Computed values

Hf3V2N5 (R-3m), +3% uniaxial strain along [0001] | MACE-MPA-0 (machine-learned potential) | strain energy 6.855 meV/atom | uniaxial tensile stress (negative in compression) 6.689 GPa
orthorhombic CuCo (Pmm2, no. 25), under biaxial strain of -1.5% in the (001) plane | PBEsol | DOS within ~0.2 eV of E<sub>F</sub> 1.055 states/eV per atom | degree of spin polarisation around E<sub>F</sub> -69.03 % | maximum local spin moment 1.562 Bohr magnetons | average in-plane normal stress (+ tensile, − compressive) -5.519 GPa
orthorhombic Zn<sub>6</sub>Cd<sub>2</sub>SeS<sub>5</sub>Te<sub>2</sub> (Cmm2, no. 35), under biaxial strain of +1% in the (001) plane | PET-OMAD-S (machine-learned potential) | cell volume per atom 23.2 A^3/atom
tetragonal Ni<sub>3</sub>Pt<sub>3</sub>Sb<sub>2</sub> (P-4m2, no. 115) | PBEsol | DOS within ~0.2 eV of E<sub>F</sub> 0.896 states/eV per atom